compound  space group  system  functional  remark  result
Ti6O  P-31c, no. 163  He_i  DFT-r2SCAN  -  binding energy of a single interstitial He atom -2.85 eV; V(host + one He atom) − V(host) 5.7 Å^3; change in total magnetization of the cell upon insertion of one He atom 0.00 μB
hafnium disilicide (HfSi2)  Cmcm, no. 63  He_i  DFT-r2SCAN  -  binding energy of a single interstitial He atom -1.42 eV; V(host + one He atom) − V(host) 4.9 Å^3; change in total magnetization of the cell upon insertion of one He atom 0.00 μB
Zn3GaO4  I-42m, no. 121  He_i  DFT-r2SCAN  in a cell of 16 atoms  binding energy of a single interstitial He atom -1.64 eV; V(host + one He atom) − V(host) 1.1 Å^3
RbHf4Ta2N9  P-1, no. 2  He_i  DFT-r2SCAN  -  binding energy of a single interstitial He atom -0.02 eV; V(host + one He atom) − V(host) 1.0 Å^3; change in total magnetization of the cell upon insertion of one He atom 0.00 μB
Mg4Rh6PtAs6  Im-3m, no. 229  He_i  DFT-r2SCAN  in a cell of 17 atoms  binding energy of a single interstitial He atom -2.06 eV; V(host + one He atom) − V(host) 6.8 Å^3
CaLu2Rh2GeSi2  Cmcm  interstitial He  DFT-r2SCAN  -  binding energy of a single interstitial He atom -1.28 eV; V(host + one He atom) − V(host) 4.6 Å^3; change in total magnetization of the cell upon insertion of one He atom 0.00 μB
hafnium diphosphide (HfP2)  Pnma, no. 62  He_i  DFT-r2SCAN  -  binding energy of a single interstitial He atom -2.95 eV; V(host + one He atom) − V(host) 6.4 Å^3; change in total magnetization of the cell upon insertion of one He atom 0.00 μB
NiIrP6  Pn-3, no. 201  He_i  DFT-r2SCAN  -  binding energy of a single interstitial He atom -0.14 eV; V(host + one He atom) − V(host) 0.9 Å^3; change in total magnetization of the cell upon insertion of one He atom 0.02 μB
BaNb4O6  P4/mmm, no. 123  He_i  DFT-r2SCAN  -  binding energy of a single interstitial He atom -1.36 eV; V(host + one He atom) − V(host) 3.2 Å^3; change in total magnetization of the cell upon insertion of one He atom 0.00 μB
NaU2Hf4P7  P6_3/mmc, no. 194  He_i  DFT-r2SCAN  -  binding energy of a single interstitial He atom -0.98 eV; V(host + one He atom) − V(host) 10.0 Å^3; change in total magnetization of the cell upon insertion of one He atom 0.04 μB
orthorhombic-I zirconia  -  He_i  DFT-r2SCAN  in a cell of 24 atoms  binding energy of a single interstitial He atom -1.20 eV; V(host + one He atom) − V(host) 2.7 Å^3
CaSc2Pt3  P4/mmm, no. 123  He_i  DFT-r2SCAN  -  binding energy of a single interstitial He atom -2.11 eV; V(host + one He atom) − V(host) 9.9 Å^3; change in total magnetization of the cell upon insertion of one He atom 0.00 μB
Eu3ClF6  P6_3/m, no. 176  He_i  DFT-r2SCAN  -  binding energy of a single interstitial He atom -0.07 eV; V(host + one He atom) − V(host) 1.8 Å^3; change in total magnetization of the cell upon insertion of one He atom 0.00 μB
Ga3Si6N11  P-62m, no. 189  He_i  DFT-r2SCAN  -  binding energy of a single interstitial He atom 0.00 eV; V(host + one He atom) − V(host) 0.0 Å^3; change in total magnetization of the cell upon insertion of one He atom 0.00 μB
half-Heusler TiPtGe  F-43m  interstitial He  DFT-r2SCAN  -  binding energy of a single interstitial He atom -1.22 eV; V(host + one He atom) − V(host) 2.8 Å^3; change in total magnetization of the cell upon insertion of one He atom 0.00 μB
La2Ce3N6  C2/m  interstitial He  DFT-r2SCAN  -  binding energy of a single interstitial He atom -0.28 eV; V(host + one He atom) − V(host) 1.4 Å^3; change in total magnetization of the cell upon insertion of one He atom 0.00 μB
Mg2Zr6N9  C2/m  interstitial He  DFT-r2SCAN  -  binding energy of a single interstitial He atom -0.65 eV; V(host + one He atom) − V(host) 1.7 Å^3; change in total magnetization of the cell upon insertion of one He atom 0.00 μB
NaZr6C2  P-3m1, no. 164  He_i  DFT-r2SCAN  -  binding energy of a single interstitial He atom -0.86 eV; V(host + one He atom) − V(host) 10.6 Å^3; change in total magnetization of the cell upon insertion of one He atom -0.35 μB
rock-salt zirconium nitride  -  He_i  DFT-r2SCAN  -  binding energy of a single interstitial He atom -3.74 eV; V(host + one He atom) − V(host) 5.4 Å^3; change in total magnetization of the cell upon insertion of one He atom 0.00 μB
KTi3Si3As3  Fmmm, no. 69  He_i  DFT-r2SCAN  -  binding energy of a single interstitial He atom -0.10 eV; V(host + one He atom) − V(host) 1.7 Å^3; change in total magnetization of the cell upon insertion of one He atom 0.00 μB
YZr2N  Cmmm, no. 65  He_i  DFT-r2SCAN  in a cell of 12 atoms  binding energy of a single interstitial He atom -1.76 eV; V(host + one He atom) − V(host) 5.0 Å^3
CaTi2Nb4N10  P2_1/m, no. 11  He_i  DFT-r2SCAN  in a cell of 34 atoms  binding energy of a single interstitial He atom -0.43 eV; V(host + one He atom) − V(host) 1.5 Å^3
MoSi2-type HfPd2  -  He_i  DFT-r2SCAN  -  binding energy of a single interstitial He atom -3.09 eV; V(host + one He atom) − V(host) 9.5 Å^3; change in total magnetization of the cell upon insertion of one He atom 0.00 μB
strontium scandate (SrSc2O4)  Fd-3m, no. 227  He_i  DFT-PBEsol  -  binding energy of a single interstitial He atom -0.86 eV; V(host + one He atom) − V(host) 2.4 Å^3; change in total magnetization of the cell upon insertion of one He atom 0.00 μB
monoclinic nickel diphosphide  C2/c, no. 15  He_i  DFT-r2SCAN  -  binding energy of a single interstitial He atom -1.66 eV; V(host + one He atom) − V(host) 9.0 Å^3; change in total magnetization of the cell upon insertion of one He atom 0.00 μB
NaZrTi4NbSi10As2  Pmm2, no. 25  He_i  DFT-r2SCAN  -  binding energy of a single interstitial He atom -0.47 eV; V(host + one He atom) − V(host) -6.2 Å^3; change in total magnetization of the cell upon insertion of one He atom 0.00 μB
Y4Zr5W2C8  P2/m, no. 10  He_i  DFT-r2SCAN  -  binding energy of a single interstitial He atom -0.85 eV; V(host + one He atom) − V(host) 2.8 Å^3; change in total magnetization of the cell upon insertion of one He atom 0.00 μB
YHf2Zr10C8O8  R-3m, no. 166  He_i  DFT-r2SCAN  -  binding energy of a single interstitial He atom -0.27 eV; V(host + one He atom) − V(host) 2.8 Å^3; change in total magnetization of the cell upon insertion of one He atom 0.00 μB
Sc3Hf2N  R-3m  interstitial He  DFT-r2SCAN  -  binding energy of a single interstitial He atom -1.91 eV; V(host + one He atom) − V(host) 4.7 Å^3; change in total magnetization of the cell upon insertion of one He atom -0.09 μB
TiPtAl5  P4/mmm, no. 123  He_i  DFT-r2SCAN  in a cell of 14 atoms  binding energy of a single interstitial He atom -1.40 eV; V(host + one He atom) − V(host) 3.8 Å^3
ZrPd6Zn  P4/mmm, no. 123  He_i  DFT-r2SCAN  -  binding energy of a single interstitial He atom -3.25 eV; V(host + one He atom) − V(host) 10.9 Å^3; change in total magnetization of the cell upon insertion of one He atom 0.00 μB
Ta10Ge6Si  P-31m, no. 162  He_i  DFT-r2SCAN  in a cell of 17 atoms  binding energy of a single interstitial He atom -3.33 eV; V(host + one He atom) − V(host) 5.6 Å^3